Calculations on an ordered monolayer of the phosphonic acid C8H19O3P (R-PO(OH)2 → RPO3H* + ½ H2, R = octyl) on bare β-Mo2N(001) (3.69 molecules per nm², 2 per cell) with rev-vdW-DF2 (remark: this kind of calculation missed its lab check; r2SCAN+rVV10's magnetism here may be an artefact; protons moved, so the layer isn't quite the equation's product) yield an adlayer thickness from the outermost atom of the uncoated surface to that of the adsorbates, disregarding hydrogen of 10.0 Å.
With PBEsol, we obtain for an ordered alloy with iridium at a site fraction x = 1/16 on the molybdenum sublattice of Mo (space group Im-3m) (Mo$_{15}$Ir (Pm-3m), neutral cell) a mean a-axis lattice parameter in terms of the host cell of 3.126 Å.
Calculations on the reaction Ta-N + CH3OH → Ta-OCH3 + H-N of one molecule with one Ta-N bond in amorphous-phase Ta$_{3}$N$_{5}$ (site-averaged over 3 representative bonds) with PBE0-D3(BJ) on r²SCAN+rVV10 geometries (remark: the same calculation in r2SCAN+rVV10 missed its lab check on reaction energies; a learned potential made the glass; the search is unsure in glasses with a metal; many such bonds gave no path; at some sites the attacked bond doesn't fully break) yield an energy of the product minus that of the free molecule plus the empty glass of 2.19 eV.
With rev-vdW-DF2, we obtain for the band of the umbrella of GeH3 bonded to Ge (2 modes per cell) at the reacting site after the step Ge2H6(g) → GeH3* + GeH3* (at two bonded surface atoms (bare Ge and bare Ge)) on Si(110) with adsorbed H covering the rest of the surface (1.3 nm² supercell) (remark: not checked against measurements; the product may have lower forms) an out-of-plane IR intensity per cell of 130 km/mol.
Calculations on P on O's site in Pb2ZrTiO6 (space group R3m) (on the 9b site with 1 Zr + 1 Ti + 1 Pb neighbours at a mean 2.19 Å, with the pure elements as reservoirs) with r²SCAN with HSE06 band edges (remark: an unsure finite-size correction; not checked against measurements) yield a midgap formation energy of 3.74 eV and a most stable charge state with the Fermi level at midgap of 7 e.
Calculations on atomic F on the Al-terminated θ-CuAl2(001) surface (F areal density 1.4 nm⁻², minimum-energy site) with r²SCAN+rVV10 on rescaled rev-vdW-DF2 geometries (remark: the same calculation in rev-vdW-DF2 missed its lab check on pure metals; not fully relaxed) yield a chemisorption energy of F relative to HF(g) − ½ H$_{2}$(g), negative if exothermic of -1.85 eV.
Calculations on BN (space group P63mc) (wurtzite structure, in tension along [2-1-10], other stresses relaxed) with r²SCAN (remark: past the first instability in r2SCAN) yield a ρv² of the slowest elastic wave at 17.5% elongation of -563.4 GPa.
Calculations on the reaction Pt(MeCp)(CH3)3* + H* → Pt(MeCp)(CH3)2* + CH4* on Pt(111) with harmonic transition-state theory on optB88-vdW//rev-vdW-DF2 (remark: the same calculation in rev-vdW-DF2 missed its lab check on barriers) yield a lg(k$_{f}$/s⁻¹) at 200 °C, site-normalised, unit coverages of 1.9, a lg(k$_{f}$/s⁻¹) at 300 °C, site-normalised, unit coverages of 4.0 and a lg(k$_{f}$/s⁻¹) at 400 °C, site-normalised, unit coverages of 5.4.
With PBEsol on r²SCAN geometries, we obtain for substitutional silicon on an zirconium site in a-ZrB$_{2}$ (averaged over the different sites) (remark: not checked against measurements; a learned potential made the glass; some hops differ from the host atom's; sites were chosen for an easy hop of the host's atom) a binding energy with an adjacent zirconium vacancy, positive when binding is favorable of 0.24 eV.
With RPBE//rev-vdW-DF2, we obtain for the reaction Ru(C2H5)Cp(CO)2* → RuCp(CO)2* + C2H5* on Ru(0001) precovered with 5.0 C2H5 per nm² (1.59 nm² cell) (remark: the layer rearranges into a higher form than its reference, and a lower one may exist; the search may have missed a lower arrangement of the layer; it binds differently on the clean surface) a ΔE$_{TS}$ relative to the clean surface (gas-phase reference for both) of 2.98 eV.
With r²SCAN, we obtain for an In atom (bonded to 6 O; 3.81 Å from the defect) at interstitial H (charge +1; as a hydroxyl; nearest metals In at 2.6 Å, In at 2.7 Å, In at 2.7 Å, In at 3.0 Å and In at 3.1 Å) in a-InGaZnO (In:Ga:Zn = 4:1:1) (remark: not checked against measurements; a learned potential made the glass; without the cell's charged background, about 0.2 eV higher per unit of positive charge; with the core hole its sign may differ) an initial-state contribution to the In 1s binding energy shift from the average over In atoms in the defect-free film of -0.16 eV and a change in the atom's initial-state In 1s binding energy on introducing the defect of 0.15 eV.
With ωB97X-D3(BJ), we obtain for the product complex of the gas-phase ligand exchange Ga(CH3)3 + BBr3 → Ga(CH3)2Br + BBr2CH3 (singlet) a relative entropy at 298 K and 1 bar (vs. separated reactants) of -175.2 J/(mol K), a length of the additional Ga-Br bond between the two reactants of 2.52 Å, a Mayer bond order of the extra gallium–bromine bond connecting the two reactant fragments of 0.50 and a net charge of the first reactant fragment from Hirshfeld population analysis of 0.09 e.
Calculations on the second intermediate in the aqueous cleavage of the Si-N bond of Si(OH)3-NHSiH3 (a cluster model of silicon nitride) by HF2⁻ (1 further explicit water, etchant at 1 mol/L, associative path; at this point: adduct) with ωB97M-V/SMD//B3LYP-D4 yield a Si-N Wiberg bond order (bond to the leaving group) of 0.39, an IAO charge on the central Si atom of 1.90 e, an IAO atomic charge on the departing N atom of -0.96 e and a Wiberg index of the Si–F bond just formed of 0.51.
Calculations on an O atom (bonded to 1 In, 1 Ga and 1 Zn; 1.70 Å from the defect) at interstitial H (charge -1; as a hydroxyl; nearest metals Zn at 2.4 Å, Ga at 2.6 Å, Zn at 2.6 Å, Ga at 2.7 Å and Zn at 2.8 Å) in amorphous In-Ga-Zn oxide (In:Ga:Zn = 1:1:4) with r²SCAN (remark: such values missed their lab check; a learned potential made the glass; the structure isn't a minimum in HSE06; it may ionize in a larger cell; metals trap two of the electrons, and in HSE06 such forms are almost never as stable as charge +1; includes a lasting rearrangement of the glass) yield a NQCC C_Q for ¹⁷O of 3.39 MHz and an asymmetry parameter of the nuclear quadrupole interaction of 0.22.
With r²SCAN+rVV10, we obtain for polar orthorhombic (Pca21) Hf0.5Zr0.5O2 with Al on 6.25% of the cation sites and W on 3.12% of the cation sites (stress-free, one quasi-random Zr15Hf14Al2WO64 cell, uniform polarization reversal through the tetragonal structure) (remark: the tetragonal structure is distorted) a V/N$_{cation}$ at the transition state of 33.50 Å³ and a calculated E$_{gap}$ (at the transition state) of 3.13 eV.
With PBEsol ΔSCF on HSE06 geometries, we obtain for an added F atom (bonded to 1 Ge at 1.78 Å; 0.9 Å into the amorphous HfO2 from the interface) at a Ge dangling bond (backed by three Ge) with added F (charge 0; 0.1 Å into the amorphous HfO2 from the interface) in a stack of HfO2 on Ge(001) (remark: atoms' shifts narrowly missed their lab check; one small model of the interface; includes a wider rearrangement of the stack; atoms move off their sites) a F 1s peak position in binding energy (zero at the Ge VBM, one-point experimental calibration) of 683.68 eV.
With r²SCAN, we obtain for the complex formed by boron substituting for aluminum and silicon substituting for aluminum in wurtzite AlN (space group P6$_{3}$mc) (charge +1, C1 symmetry, local vibrational mode: the 4th highest of 4, mostly of atoms other than the defect's B and Si, in a phonon gap) a mode kinetic energy fraction on N at 1.56 Å from the defect B atom (higher value of 2 such neighbors) of 0.35, a fraction of the mode's kinetic energy on an N atom 1.56 Å from the defect's B (smaller fraction of 2 such atoms) of 0.24, a fraction of the mode's kinetic energy on one N atom 1.55 Å from the defect B atom of 0.04 and a fraction of the mode's kinetic energy on one N atom 1.79 Å from the defect Si atom of 0.02.
Calculations on SiF$_{3}$–NHCH$_{3}$ + H2O (aqueous Si–N cleavage, SiCN cluster model) (+3 explicit H2O, pure H2O, associative) with DLPNO-CCSD(T)/CBS//B3LYP-D4 plus ωB97M-V/SMD solvation (remark: this method missed its lab check; in ωB97M-V/SMD it lies below a neighboring minimum, so is no barrier from that side) yield a free energy of the Si–O bond-forming transition state TS1 relative to the isolated reactants at 25 °C of 26.2 kJ mol⁻¹ and a free energy at 25 °C of the third activated complex (2 hydrogen transfers) with the separated reactants taken as zero of 28.0 kJ mol⁻¹.
With r²SCAN, we obtain for a Ga atom (neighbours O at 1.79, 1.81 and 1.86 Å; H at 1.71 Å; nearest metal Zn at 3.05 Å; 1.71 Å from the defect) at an O vacancy holding one H (charge +1; as H on metal; the missing O was bonded to 1 In, 1 Ga and 1 Zn; nearest metals Ga at 1.9 Å, In at 2.1 Å, Zn at 2.2 Å, Ga at 3.5 Å and Zn at 3.6 Å) in amorphous In-Ga-Zn oxide (In:Ga:Zn = 1:4:1) (remark: not checked against measurements; a learned potential made the glass; without the cell's charged background, about 0.2 eV higher per unit of positive charge; with the core hole its sign may differ) an initial-state contribution to the Ga 1s binding energy shift from the average over Ga atoms in the defect-free film of 0.28 eV and a change in the atom's initial-state Ga 1s binding energy on introducing the defect of 0.81 eV.
Calculations on Cd migration by the vacancy mechanism in V2N (space group P-31m) (on V's site, paired with a vacancy of V) with RPBE on r²SCAN geometries (remark: not checked against measurements) yield a solute–vacancy binding energy (positive = attractive) of 0.59 eV.
With PBEsol, we obtain for the band of the skeletal bend at CH bonded to two C and Ir (mixed with the rock of CH3 bonded to Pt; skeletal bend at Pt bonded to four C and three Ir; the higher in wavenumber of 2 such; one mode per cell) at the reacting site after the step Pt(MeCp)Me3 → Pt(MeCp)Me2* + Me* on pristine Ir(111) slab (1.0 nm² supercell) (remark: not checked against measurements; other bonds also changed, which the equation doesn't show; the product may have lower forms) an out-of-plane IR intensity per cell of 2.4 km/mol.
Calculations on the complex formed by carbon substituting for aluminum and carbon substituting for aluminum in α-Al$_{2}$O$_{3}$ (space group R-3c) (charge +3, spin 1/2, about C1 symmetry, nucleus: Al with 5 O at 1.82 to 1.99 Å, 1.99 Å from the atom with the most spin) with PBEsol on HSE06 geometries yield an e²qQ/h of ²⁷Al of 7.71 MHz and a ∫(ρ↑ − ρ↓) dV over the atom's Voronoi cell of -0.004 electrons.
Calculations on 2 Ga_Mg + 2 Li_Mg in 16-formula-unit rock-salt MgO (most favorable arrangement found, cell and ions relaxed, space group P4/mmm, referred to pseudo-cubic axes a ≤ b ≤ c) with PBEsol (remark: not checked against measurements) yield a lattice parameter along the a axis of 4.187 Å, a b of 4.200 Å, a c of 4.200 Å and a volume per formula unit of 18.46 Å³.
Calculations on an O atom (bonded to 3 Ga; 3.10 Å from the defect) at interstitial H (charge -1; as H on metal; nearest metals Ga at 1.5 Å, Ga at 2.4 Å, Ga at 3.1 Å, Ga at 3.2 Å and Ga at 3.3 Å) in Ga$_{2}$O$_{3}$ with an amorphous structure with r²SCAN (remark: not checked against measurements; a learned potential made the glass; usually not the lowest form at this charge; without the cell's charged background, about 0.2 eV higher per unit of positive charge; with the core hole its sign may differ) yield an initial-state contribution to the O 1s binding energy shift from the average over O atoms in the defect-free film of 0.03 eV and a change in the atom's initial-state O 1s binding energy on introducing the defect of -0.34 eV.